Calculated properties

We ran rev-vdW-DF2 on adsorbed Al(N(CH3)2)Br on Al3Ti(110) with Al termination (remark: this method missed its lab check) and found that its E_f [Al(s)/HBr(g)/CH4(g)/NH3(g)/H2(g) references] is -1.42 eV.

When NH adsorbed on Ir(111) is calculated with r2SCAN+rVV10//rev-vdW-DF2 (remark: the same calculation in rev-vdW-DF2 missed its lab check), the formation energy relative to NH3(g) and H2(g) is -0.24 eV.

When β-Ga2O3 (C2/m) with Mo on 1.67% of the Ga sites (6.3×10²⁰ cm⁻³) (periodic array of neutral dopants, site beside 6 O, at the undoped r2SCAN lattice, no spin-orbit coupling) is calculated with TASK on r2SCAN geometries (remark: not checked against measurements; other states lie between the host-like edges), the calculated change in the gap between the host-like VBM and CBM on doping is 0.063 eV.

We ran HSE06-D3(BJ) on r2SCAN+rVV10 geometries on an R-type WS2 homobilayer switching from AbA BcB to AbA CaC stacking by interlayer sliding (at +1% biaxial strain, sites lettered from the bottom, anions in capitals) (remark: not checked against measurements) and found that its change in the electrostatic potential rise from the vacuum below to the vacuum above is 101.2 mV and its half the magnitude of the change in 2D out-of-plane polarization on switching is 0.448 pC/m.

When the gas-phase reaction Ta(OH)4 → Ta(OH)3 + OH is calculated with a collision-limit estimate on PBE0-D3(BJ) (remark: not checked against measurements), the upper limit of log10 k∞ (k∞ in s⁻¹) at 200 °C is -30.3, the upper limit of log10 k∞ (k∞ in s⁻¹) at 300 °C is -22.0 and the upper limit of log10 k∞ (k∞ in s⁻¹) at 400 °C is -16.2.

When the electron-attachment-induced fragmentation of vapor-phase ZrFCl3 into ZrFCl2⁻ and neutral Cl is calculated with PBE0-D3(BJ)//ωB97X-D3(BJ) (remark: not checked against measurements; a ground state's spin is unsure), the thermodynamic threshold energy at 0 K is 3.78 eV.

When the reaction O-H* + SiHCl3 → O-SiCl3* + H2 (first ligand exchange) on a-SiO2 slab with a surface OH concentration of 4.1 per nm² (1.45 nm² cell) is calculated with transition-state theory on HSE06-D3(BJ)//r2SCAN+rVV10 with a ωB97M-V cluster correction (remark: r2SCAN+rVV10 missed its lab check on barriers; one patch of a glass that a learned potential made), the log10(r/s⁻¹) per free site from the gas at 1 Torr and 100 °C is -8.7, the log10(r/s⁻¹) per free site from the gas at 1 Torr and 200 °C is -6.7, the log10(r/s⁻¹) per free site from the gas at 1 Torr and 300 °C is -5.5, the log10(r/s⁻¹) per free site from the gas at 1 Torr and 400 °C is -4.5, the log10 surface reaction rate constant (s⁻¹, from the adsorbed state, 100 °C) is -6.9 and the log10 surface reaction rate constant (s⁻¹, from the adsorbed state, 200 °C) is -3.1.

We ran RPBE ΔSCF on r2SCAN+rVV10 geometries on a Mo atom (bonded to 2 O and 2 Cl, and to O of the surface) of intact adsorbed MoO2Cl2 on Ru(0001) slab with an ordered (2×2) overlayer of O adatoms in threefold hcp positions (¼ monolayer) (coverage 0.99 per nm²) (remark: its lab check passed, but had no case like this; its calibration, in a metal, may not carry over; at best metastable, as a reacted form is lower; about the mean of a spin-split line; less sure for a transition metal in a compound) and found that its Mo 3d5/2 XPS peak position on a Fermi-referenced binding-energy scale calibrated with one measured line is 229.33 eV.